Simulation summary

ωB97X-D3(BJ) run on gaseous NiS⁺, quartet, cation of: nickel monosulfide finished: internuclear separation R(Ni–S) = 2.082 Å